DFT results

antimony telluride, Te primary knock-on atom (PKA), tetradymite structure, bonded to 3 Sb, 140-atom cell at 0 K, at r2SCAN+rVV10's lattice, kicked about 3° off [11-20], 42° from pointing at a bonded neighbour, on a line that passes 0.2 Å from the Te atom 4.3 Å ahead, one trajectory after a recoil of 8.29 eV / r²SCAN molecular dynamics / distance of the struck atom from its site (at 77.48 fs) 2.09 Å / distance of the struck atom from its site (at 120.87 fs) 2.48 Å / distance of the struck atom from its site (at 180.87 fs) 2.70 Å / distance of the struck atom from its site (at 263.37 fs) 2.94 Å / distance of the struck atom from its site (at 390.87 fs) 3.08 Å